rhombohedral Ir(0001) surface in R-3m, 13.3 Å slab
functional: GGA-PBEsol
surface energy per unit area: 2.54 J/m2

tetragonal barium iron phosphide BaFeP(101) surface in P4/nmm, 10.6 Å slab
functional: BEEF-vdW
remark: doubtful: it includes the strain energy of another functional's geometry
surface energy per unit area: 0.89 J/m2

tetragonal V-Mo-Au compound V$_{2}$MoAu(110) surface in P4/mmm, 6.6 Å slab
functional: r2SCAN+D3(BJ)+SOC
surface energy per unit area: 2.69 J/m2

cubic Pu-Ga compound Pu$_{3}$Ga(311) surface in Pm-3m, 6.7 Å slab
functional: SevenNet-0 (machine-learned potential)
remark: not the ground state
surface energy per unit area: 0.56 J/m2

tetragonal Zr-Pd compound ZrPd$_{3}$(100) surface in I4/mmm, 5.9 Å slab
functional: GGA-PBEsol
surface energy per unit area: 2.20 J/m2

tetragonal CuRbFCl$_{2}$(100) surface in I4/mcm, 14.6 Å slab
functional: r2SCAN+D4
surface energy per unit area: 0.31 J/m2

tetragonal Ag-Al compound Ag$_{2}$Al(100) surface in P4/nmm, 7.1 Å slab
functional: MS-PBEl
remark: doubtful: it includes the strain energy of another functional's geometry
surface energy per unit area: 1.00 J/m2

MgHfZrZn in P4mm, (110) surface, 8.7 Å film
functional: r2SCAN meta-GGA
surface energy per unit area: 1.54 J/m2

monoclinic cesium palladium bromide CsPdBr$_{3}$(010) surface in C2/m, 21.4 Å slab
functional: rev-vdW-DF2
remark: doubtful: it includes the strain energy of another functional's geometry
surface energy per unit area: 0.13 J/m2

PdZn3 in Pm-3m, (111) surface, 8.8 Å film
functional: PET-OMat-S (machine-learned potential)
surface energy per unit area: 0.77 J/m2

tetragonal Y-Sc-Cu compound Y$_{4}$ScCu$_{5}$(110) surface in P4/mmm, 9.6 Å slab
functional: GGA-PBEsol
surface energy per unit area: 1.22 J/m2

tetragonal Ba-Ca-Pd compound BaCa$_{3}$Pd(100) surface in I4mm, 11.4 Å slab
functional: PET-OMat-S (machine-learned potential)
surface energy per unit area: 0.37 J/m2